Calculated properties

crystal	symmetry	case	functional	result
δ-Ni2Al3	-	-	GGA-PBEsol	electronic density of states near the Fermi level (within about 0.2 eV) 0.271 states/eV per atom
CdHgSSe (11-20) surface	P3m1	8.5 Å thin film	DFT-LDA	ionization potential (IP) 6.03 eV